Br3Ca2O12 [P1]
functional: DFT-r2SCAN
ρ_calc: 3.43 g/cc
energy relative to competing phases: 129 meV/atom
atomization energy per atom: 3.18 eV atom⁻¹

EuIr2B [Fd-3m]
functional: DFT-r2SCAN
ρ_calc: 13.55 g/cc
energy relative to competing phases: 829 meV/atom
atomization energy per atom: 5.54 eV atom⁻¹
N(E_F): 0.78 per eV per atom

Li7Rh [Pmna]
functional: DFT-r2SCAN
ρ_calc: 1.96 g/cc
energy relative to competing phases: 39 meV/atom
atomization energy per atom: 2.07 eV atom⁻¹
N(E_F): 0.38 per eV per atom

Cs2CuRhBr6 [Fm-3m]
functional: r2SCAN+rVV10
ρ_calc: 5.44 g/cc
energy relative to competing phases: 42 meV/atom
atomization energy per atom: 3.16 eV atom⁻¹

Cs2F5KSr [I4mm]
functional: DFT-r2SCAN
ρ_calc: 3.28 g/cc
atomization energy per atom: 4.15 eV atom⁻¹

HgSe [I4], spin-restricted
functional: DFT-r2SCAN
ρ_calc: 5.99 g/cc
atomization energy per atom: 1.68 eV atom⁻¹
experiment: HgSe (F-43m): density = 8.25 g/cm³ (300 K), cohesive energy = 80 kcal/mol, or 1.73 eV per atom

BaOsIr5P2 [P4/mmm]
functional: DFT-r2SCAN
ρ_calc: 14.43 g/cc
atomization energy per atom: 6.36 eV atom⁻¹
N(E_F): 0.47 per eV per atom

CoF4Pd [P2_1/c]
functional: r2SCAN+U
ρ_calc: 5.22 g/cc
energy relative to competing phases: 11 meV/atom

SrRhSi [P4/nmm]
functional: DFT-PBE
ρ_calc: 4.91 g/cc
energy relative to competing phases: -18 meV/atom
atomization energy per atom: 4.74 eV atom⁻¹
N(E_F): 0.48 per eV per atom

CaIrO3 [Cmcm], spin-restricted
functional: DFT-r2SCAN
ρ_calc: 8.27 g/cc
atomization energy per atom: 5.43 eV atom⁻¹
N(E_F): 0.70 per eV per atom

F7Rb3Zr [P4/mbm]
functional: DFT-r2SCAN
ρ_calc: 3.84 g/cc
energy relative to competing phases: 32 meV/atom
atomization energy per atom: 4.79 eV atom⁻¹

Li8Ta8OS15 [P3m1]
functional: DFT-r2SCAN
ρ_calc: 6.75 g/cc
energy relative to competing phases: 33 meV/atom
atomization energy per atom: 5.34 eV atom⁻¹

Cl8Mn3Na2 [R-3m]
functional: DFT-r2SCAN
ρ_calc: 2.63 g/cc
energy relative to competing phases: 0 meV/atom
atomization energy per atom: 3.48 eV atom⁻¹

Ca3La3N2Tl2 [Cmmm]
functional: DFT-PBE
ρ_calc: 6.27 g/cc
energy relative to competing phases: -20 meV/atom
atomization energy per atom: 4.07 eV atom⁻¹
N(E_F): 0.59 per eV per atom

LiCrC [F-43m]
functional: DFT-PBE
ρ_calc: 4.24 g/cc
energy relative to competing phases: 290 meV/atom
atomization energy per atom: 4.31 eV atom⁻¹
N(E_F): 0.43 per eV per atom

I2IrLa2 [R-3m]
functional: r2SCAN+D3
ρ_calc: 6.95 g/cc
energy relative to competing phases: 57 meV/atom
N(E_F): 0.63 per eV per atom

ReTcB4 [Pmmn]
functional: DFT-r2SCAN
ρ_calc: 10.04 g/cc
energy relative to competing phases: -3 meV/atom
atomization energy per atom: 6.90 eV atom⁻¹
N(E_F): 0.21 per eV per atom

Fe2O5P [I4_1md]
functional: r2SCAN+U
ρ_calc: 4.11 g/cc
energy relative to competing phases: 3 meV/atom
experiment: Fe2O5P (Pnma): density = 4.18 g/cm³ (single crystal, direct density measurement)

ZnTh2HfP2N8 [P1]
functional: DFT-PBEsol
ρ_calc: 7.81 g/cc

Li5Mn2P4 [I-4]
functional: DFT-r2SCAN
ρ_calc: 2.32 g/cc
atomization energy per atom: 3.13 eV atom⁻¹
N(E_F): 0.261 per eV per atom

Be2CrN4Zn [Pmn2_1]
functional: r2SCAN+rVV10
ρ_calc: 4.36 g/cc
energy relative to competing phases: 103 meV/atom
atomization energy per atom: 4.73 eV atom⁻¹

Cl3Mo7Rb3S14 [P1]
functional: r2SCAN+rVV10
ρ_calc: 4.15 g/cc
energy relative to competing phases: 43 meV/atom
atomization energy per atom: 4.62 eV atom⁻¹

EuRhSn2 [Cmcm]
functional: DFT-r2SCAN
ρ_calc: 8.80 g/cc
energy relative to competing phases: -25 meV/atom
atomization energy per atom: 4.26 eV atom⁻¹
N(E_F): 0.59 per eV per atom

AgLiS [C2/m]
functional: r2SCAN+rVV10
ρ_calc: 4.70 g/cc
energy relative to competing phases: 33 meV/atom
atomization energy per atom: 3.40 eV atom⁻¹

half-Heusler LiInSn [F-43m]
functional: DFT-PBE
ρ_calc: 5.10 g/cc
energy relative to competing phases: 29 meV/atom
atomization energy per atom: 2.56 eV atom⁻¹
N(E_F): 0.08 per eV per atom

Mn2Sb2Sr [P-3m1]
functional: DFT-r2SCAN
ρ_calc: 5.18 g/cc
energy relative to competing phases: -69 meV/atom
atomization energy per atom: 3.35 eV atom⁻¹

CsF3Tl2 [P-3m1]
functional: DFT-r2SCAN
ρ_calc: 7.11 g/cc
energy relative to competing phases: 52 meV/atom
atomization energy per atom: 3.41 eV atom⁻¹

B2BeCN4 [I-4]
functional: DFT-PBE
ρ_calc: 3.39 g/cc
energy relative to competing phases: 126 meV/atom
atomization energy per atom: 6.37 eV atom⁻¹

alpha-Bi2O3 [P21/c]
functional: DFT-r2SCAN
ρ_calc: 9.27 g/cc
energy relative to competing phases: -51 meV/atom
atomization energy per atom: 3.90 eV atom⁻¹
experiment: density = 9200 kg/m³ (monoclinic), cohesive energy = 1735.6 kJ/mol (298.15 K, enthalpy of atomisation at 298 K)

KMnO2 [P-4m2]
functional: DFT-r2SCAN
ρ_calc: 2.90 g/cc
atomization energy per atom: 4.17 eV atom⁻¹
N(E_F): 0.14 per eV per atom

Y3Ta2N6 [I4/mmm]
functional: DFT-r2SCAN
ρ_calc: 7.84 g/cc
atomization energy per atom: 6.78 eV atom⁻¹
N(E_F): 0.11 per eV per atom

LiMnGa2O5 [C2/m]
functional: r2SCAN+U
ρ_calc: 5.08 g/cc
energy relative to competing phases: 38 meV/atom